NiGeIrO6 in P-31c, trigonal by r2SCAN+U -> iridium 5d occupation number per atom 6.1, VBM-referenced center of mass of the occupied Ir 5d partial DOS -4.83 eV, oxygen 2p occupation number per atom 4.9, VBM-referenced center of mass of the occupied O 2p partial DOS -3.68 eV
Cu4KCl7 in Pmn2_1, orthorhombic by r2SCAN+U+rVV10 -> potassium 3p occupation number per atom 6.0, centroid of the occupied K 3p PDOS (E_F = 0) -12.99 eV, copper 3d occupation number per atom 9.6, centroid of the occupied Cu 3d PDOS (E_F = 0) -2.71 eV, chlorine 3p occupation number per atom 5.6, centroid of the occupied Cl 3p PDOS (E_F = 0) -3.20 eV
Rb6Si2OS6 in P2_1/c, monoclinic by r2SCAN+rVV10 -> rubidium 4p occupation number per atom 6.0, VBM-referenced center of mass of the occupied Rb 4p partial DOS -10.13 eV, silicon 3p occupation number per atom 1.9, VBM-referenced center of mass of the occupied Si 3p partial DOS -6.06 eV, oxygen 2p occupation number per atom 5.1, VBM-referenced center of mass of the occupied O 2p partial DOS -4.36 eV
Al3Mn2V3 in Immm, orthorhombic by r2SCAN -> vanadium 3d occupation number per atom 4.0, centroid of the occupied V 3d PDOS (E_F = 0) -1.65 eV, manganese 3d occupation number per atom 5.8, centroid of the occupied Mn 3d PDOS (E_F = 0) -2.55 eV, aluminum 3p occupation number per atom 2.5, centroid of the occupied Al 3p PDOS (E_F = 0) -3.42 eV
bismutocolumbite (NbBiO4) by r2SCAN -> bismuth 6s occupation number per atom 1.7, VBM-referenced center of mass of the occupied Bi 6s partial DOS -7.82 eV, bismuth 6p occupation number per atom 1.3, VBM-referenced center of mass of the occupied Bi 6p partial DOS -3.37 eV, niobium 4d occupation number per atom 2.5, VBM-referenced center of mass of the occupied Nb 4d partial DOS -3.50 eV
GaPt3Ni in Cmcm, orthorhombic by r2SCAN -> nickel 3d occupation number per atom 8.7, centroid of the occupied Ni 3d PDOS (E_F = 0) -2.04 eV, platinum 5d occupation number per atom 9.0, centroid of the occupied Pt 5d PDOS (E_F = 0) -3.62 eV, gallium 4s occupation number per atom 1.2, centroid of the occupied Ga 4s PDOS (E_F = 0) -7.92 eV
InHg2CsCl8 in P-1, triclinic by r2SCAN+rVV10 -> indium 5p occupation number per atom 1.4, chlorine 3p occupation number per atom 5.5, VBM-referenced center of mass of the occupied Cl 3p partial DOS -1.48 eV
In2CsCl3 in Pmc2_1, orthorhombic by r2SCAN+rVV10 -> cesium 5p occupation number per atom 6.0, VBM-referenced center of mass of the occupied Cs 5p partial DOS -8.20 eV, indium 5s occupation number per atom 1.7, VBM-referenced center of mass of the occupied In 5s partial DOS -3.01 eV, indium 5p occupation number per atom 1.0, chlorine 3p occupation number per atom 5.5
Mg2HgF6 in P-31m by r2SCAN -> mercury 5d occupation number per atom 9.9, VBM-referenced center of mass of the occupied Hg 5d partial DOS -3.24 eV, fluorine 2p occupation number per atom 5.8, VBM-referenced center of mass of the occupied F 2p partial DOS -2.21 eV
HfMgF6 in R-3, rhombohedral by r2SCAN -> hafnium 5d occupation number per atom 1.4, VBM-referenced center of mass of the occupied Hf 5d partial DOS -2.20 eV, fluorine 2p occupation number per atom 5.6, VBM-referenced center of mass of the occupied F 2p partial DOS -1.26 eV
CuAgTl2F8 in P-1, triclinic by r2SCAN+U -> copper 3d occupation number per atom 9.1, centroid of the occupied Cu 3d PDOS (E_F = 0) -4.96 eV, fluorine 2p occupation number per atom 5.6, centroid of the occupied F 2p PDOS (E_F = 0) -4.96 eV
Cs2ZrSb2 in Ibam by r2SCAN+rVV10 -> antimony 5p occupation number per atom 4.2, VBM-referenced center of mass of the occupied Sb 5p partial DOS -1.56 eV
CaLaZn3 in Cmcm by r2SCAN -> lanthanum 5d occupation number per atom 2.8, centroid of the occupied La 5d PDOS (E_F = 0) -1.76 eV, lanthanum 4f occupation number per atom 0.2, centroid of the occupied La 4f PDOS (E_F = 0) -1.10 eV, zinc 3d occupation number per atom 10, centroid of the occupied Zn 3d PDOS (E_F = 0) -7.24 eV
Ga2WTi2 in P4/mbm, tetragonal by r2SCAN -> gallium 4p occupation number per atom 2.5, centroid of the occupied Ga 4p PDOS (E_F = 0) -2.70 eV
BiSr6Sb2I3 in C2/m, monoclinic by r2SCAN+rVV10 -> antimony 5p occupation number per atom 5.0, VBM-referenced center of mass of the occupied Sb 5p partial DOS -0.82 eV, iodine 5p occupation number per atom 5.7, VBM-referenced center of mass of the occupied I 5p partial DOS -4.08 eV
In3Te in Imm2, orthorhombic by r2SCAN+rVV10 -> indium 5s occupation number per atom 1.4, centroid of the occupied In 5s PDOS (E_F = 0) -4.67 eV, indium 5p occupation number per atom 1.6, tellurium 5s occupation number per atom 1.7, centroid of the occupied Te 5s PDOS (E_F = 0) -11.30 eV, tellurium 5p occupation number per atom 4.2